GGA-PBEsol gives AgLiTa2S6 in Cmmm an E_form of -0.70 eV per atom.
SevenNet-0 (machine-learned potential) gives BaGd in Pm-3m a cell volume per atom of 45.8 Å3/atom.